Simulation summary

optB88-vdW//rev-vdW-DF2 gives the reaction Zr(CH3O)(MeCp)* → Zr(MeCp)* + CH3O* on Si-terminated ZrSi2(021) (axes c < a < b) (remark: this method puts whole depositions too far uphill) an energy change of the surface reaction, each species adsorbed on its own of -0.28 eV. RPBE-D3//r2SCAN+rVV10 gives GeH₄ on hydroxylated β-Ga₂O₃(010) with 5.8 μ1-OH and 5.8 bridging OH per nm² (associative (non-dissociative) adsorption at 0.73 nm⁻²) (remark: not checked against measurements) an energy of adsorption, negative when adsorption is favorable of -0.28 eV. HSE06 on r2SCAN geometries predicts that an O atom (bonded to 2 Ga and 1 Zn at 1.81 to 2.04 Å) in amorphous 1:4:1 indium-gallium-zinc oxide (non-defective cell, melt-quench realization 6) (remark: such values missed their lab check; a learned potential made the glass) has an oxygen-17 quadrupolar coupling C_Q of 5.11 MHz. PBEsol on rescaled r2SCAN geometries (VASP) predicts that substitutional Sb solute on the B site at a coherent (111) twin boundary in cubic BAs (boron arsenide) [F4̄3m, no. 216] (rotation twin, charge state 0, relative to the same site in the bulk) (remark: not checked against measurements) has a site energy at 1.1 Å from the fault center toward the anion face (hexagonal stacking) of 0.006 eV and an E_site at d = 1.7 Å from the fault center (cation-face side, cubic layer) of -0.364 eV. DFT-HSE06 gives substitutional N on the O site near the Si₃N₄ surface covered with SiO₂ (5.2 Å from interface 2 in a-SiO₂, coordinated by 2 Si) (remark: one site in one model; shallow levels aren't counted) an equilibrium charge state for EF = E_VBM of a-Si₃N₄ of 0.00 e and a stable charge q with the Fermi energy at the amorphous Si₃N₄ conduction-band edge of -1 e. DFT (LDA) gives rutile-type TiO₂ with 1 C substituted for Ti per 16 formula units (stress-free, space group Cm, the ideal rutile cell's axes a ≤ b) (remark: the same calculation in PBEsol on the r2SCAN+rVV10 structure missed its lab check) an ε∞ along a of 6.70, a high-frequency dielectric constant along b of 6.76 and an optical permittivity ε∞ along c of 7.90. rev-vdW-DF2//r2SCAN+rVV10 predicts that the reaction Zr* + F* + NH3(g) → Zr(NH2)* + HF(g) at the added Zr atom (originally bonded to 6 F) on β-ZrF₄(100) with one added ZrF₄ unit (cell area 1.54 nm²) (remark: not checked against measurements) has a ΔE_uptake of the ligand of 0.71 eV. rev-vdW-DF2 predicts that the elementary step SiH(CH₃)₃* → SiH(CH₃)₂* + CH₃* on Ru(0001) in the presence of 5.9 preadsorbed CH₃ per nm² (A = 1.02 nm²) (remark: this method missed its lab check on clean surfaces' barriers; an adsorbed state may be short-lived; only an estimate, as no saddle converged) has an Ea from the adsorbed reactant of 0.63 eV. r2SCAN ΔSCF on r2SCAN+rVV10 geometries predicts that a Cl atom (bonded to Si, and to Ta of the surface; one of 2 alike) of intact adsorbed SiH2Cl2 on bare cubic TaN(100), distorted (coverage 0.65 per nm²) (remark: its lab check passed, but had no case like this; the thin slab distorts; the surface is metastable, as it has a lower form; the slab is probably too thin, so it may be 0.4 eV off; at best metastable, as a reacted form is lower) has a Cl 2p3/2 binding energy (referenced to the Fermi level, calibrated to one measured line) of 199.86 eV. r2SCAN on r2SCAN+rVV10 geometries predicts that a freestanding ZrO₂ membrane with (101) faces and 6 cation layers, derived from the tetragonal P42/nmc polymorph (indexed on a 3.6 × 3.6 × 5.2 Å cell, with 2 H2O taken up on each face, doped with 2 N for O and 1 O vacancy per 45 Å² cell, dopants in the middle layers) (remark: not checked against measurements; sensitive to the arrangement of H) has a magnitude of the change in the vacuum-level step ΔE_vac due to doping of 0.17 eV. harmonic transition-state theory on r2SCAN+rVV10//rev-vdW-DF2 gives the reaction Ir(C2H4)2(Cp)* → Ir(C2H4)(Cp)* + C2H4* on Ir(211) precovered with 7.7 NH per nm² (A = 1.82 nm²) (remark: the same calculation in rev-vdW-DF2 missed its lab check on clean surfaces' barriers; the barrier may be too high, as the path starts above the reactants' lowest state; DFT didn't follow the whole path; may be too fast, as any rise to the separated fragments isn't counted) a log10 of the reactive sticking coefficient at 300 °C, neglecting site blocking by the layer of 0.0. HSE06 (partly with r2SCAN force constants) + T-matrix and Boltzmann transport gives interstitial B in wurtzite BeO [P63mc] (charge +3, no free-carrier scattering, 1e20 defects/cm³, averaged over directions) (remark: the same calculation in r2SCAN missed its lab check on dopants that give free carriers; the defect's scattering is probably a little low) a lattice thermal conductivity κL at 300 K with the defect modeled as a massless force-constant perturbation of 159 W/(m K). DFT-r2SCAN gives an O atom (bonded to 2 Ga; 2.85 Å from the defect) at interstitial H (charge -1; as H on metal; nearest metals Ga at 1.5 Å, In at 2.7 Å, Ga at 2.8 Å, Ga at 3.5 Å and Ga at 3.6 Å) in a-InGaO (In:Ga = 1:2) (remark: not checked against measurements; a learned potential made the glass; usually not the lowest form at this charge; includes a lasting rearrangement of the glass; without the cell's charged background, about 0.2 eV higher per unit of positive charge; with the core hole its sign may differ) an initial-state oxygen 1s core-electron binding energy minus its mean value in the film without defects of -0.61 eV and an initial-state ΔBE(O 1s) vs. the same atom without the defect of 0.21 eV. binary-encounter-Bethe (BEB) theory on G0W0 levels//ωB97X-D3(BJ) predicts that gaseous HfCl2Br2 (name: dibromodichlorohafnium) (remark: not checked against measurements) has a Maxwellian EII rate coefficient at kT_e = 2 eV of 3.8e-16 m³/s, a Maxwellian EII rate coefficient at kT_e = 3 eV of 3.8e-15 m³/s, a Maxwellian EII rate coefficient at kT_e = 5 eV of 2.7e-14 m³/s and a Maxwellian EII rate coefficient at kT_e = 10 eV of 1.4e-13 m³/s. DFT-HSE06 predicts that interstitial Pt in diamond cubic Si [Fd-3m] (net spin 1 μB at charge +1 and 0 μB at charge 0) (remark: from an extrapolated curve; such values missed their lab check) has a relaxation energy in charge state +1, from the equilibrium geometry of charge state 0 of 0.10 eV and a HR factor, q = +1, starting at the q = 0 geometry of 3.8. optB88-vdW on rev-vdW-DF2 geometries gives an ordered monolayer of the phosphonic acid C6H7O3P (R-PO(OH)2 → RPO3H* + ½ H2, R = phenyl) on bare TiC(100) surface (4.29 molecules/nm², 2 per cell) (remark: not checked against measurements; noisy by about 0.05 eV) a work function of the bare surface of 4.70 eV.